First-principles data

formula; symmetry; case; method; remark; result
Ni5Ta; No. 216; -; SevenNet-0 (machine-learned potential); -; lowest optical phonon frequency at Γ (imaginary shown as negative) -54.50 cm⁻¹
cuprite Cu2O; -; under biaxial strain of +3% in the (111) plane; GGA-PBEsol; -; "energy relative to the unstrained structure 2.853 meV/atom; direction-averaged in-plane stress σip (positive for tension) 1.569 GPa"
ZrNb4S9Te; No. 156; -; r²SCAN+D3(BJ); -; "theoretical density 4.703 g/cm³; ⟨dNN⟩ 2.513 Å; lattice parameter along the a axis 3.464 Å; unit-cell parameter c 29.87 Å; average distance from the Nb site to its first coordination shell 2.486 Å"
Ga2Au2GeO6; No. 12; at 9 gigapascals; rSCAN; -; computed direct gap Eg,dir 0.794 eV
ordered Cd0.75Zn0.25Se0.5Te0.5; No. 38; -; GGA-PBEsol; -; computed band-gap energy 0.40 eV
Sn3TiO8; No. 21; -; HSE06 hybrid DFT; -; "highest zone-center phonon frequency of the computed cell 802.9 cm⁻¹; excess enthalpy over a mechanical mixture of I41/amd TiO2 and I41/amd SnO2 18.25 meV/atom"
Mg6SSe2Te3; No. 6; -; r²SCAN+D3(BJ)-ATM; -; "average electronic part of the relative permittivity 4.627; orientationally averaged refractive index in the long-wavelength limit 2.151"
YMg6Sr; No. 123; constrained to the CaMg6Y lattice; r2SCAN meta-GGA; -; density of states N(E) averaged over approximately EF ± 0.2 eV 0.731 states/eV per atom
ordered Sr0.5Ca0.5O; No. 166; -; GGA-PBEsol; -; CBM effective mass 0.52 mₑ
Ga2Sc3N5; R3m; -; GGA-PBEsol; -; "lowest optical phonon frequency at Γ (imaginary shown as negative) 54.78 cm⁻¹; average electronic part of the relative permittivity 6.764; orientationally averaged refractive index in the long-wavelength limit 2.601; birefringence n∥ − n⊥ relative to the optic axis -0.062"
Zn4Li5; No. 164; -; LDA (VWN); -; computed band-gap energy 0.00 eV
BeHg3SeTe3; No. 25; -; SOGGA; -; formation energy -0.16 eV/atom
AlAu2Ce; No. 225; constrained to the CeAu2In lattice; GGA-PBEsol; -; computed band-gap energy 0.00 eV
Au2GeO3; No. 9; -; r2SCAN meta-GGA; without LO-TO splitting; ω_max(Γ) 845 cm⁻¹
SrLa2SnO6; R3; -; r2SCAN meta-GGA; -; CBM effective mass 0.56 mₑ
GaPtCa2N; No. 123; -; HSE12+SOC; without LO-TO splitting; ω_max(Γ) 666 cm⁻¹